When AuCrO4 [P21/m] is calculated with r2SCAN+U shifted to the HSE06 gap, the long-wavelength refractive index is 3.88 and the real refractive index (589 nm) is 2.06.
We ran r2SCAN+rVV10 shifted to the HSE06 gap on Li2Cu2PaTe4 [C2/m] and found that its long-wavelength refractive index is 3.64, its real refractive index (589 nm) is 3.59, its long-wavelength birefringence is 1.024, its Δn(589 nm) is 0.760 and its photon energy at which the direct absorption coefficient reaches 1 μm⁻¹ is 0.47 eV.
When KCe2InBr8 [P2/m] is calculated with r2SCAN+U shifted to the HSE06 gap, the long-wavelength refractive index is 1.78, the high-frequency dielectric constant is 3.15, the real refractive index (589 nm) is 1.82, the long-wavelength birefringence is 0.099, the Δn(589 nm) is 0.114 and the Abbe no. is 24.
We ran r2SCAN+rVV10 shifted to the HSE06 gap on LiBaPuS3 [P21/m] and found that its long-wavelength refractive index is 2.28, its high-frequency dielectric constant is 5.20, its real refractive index (589 nm) is 2.62, its long-wavelength birefringence is 0.177, its Δn(589 nm) is 0.485 and its photon energy at which the direct absorption coefficient reaches 1 μm⁻¹ is 1.94 eV.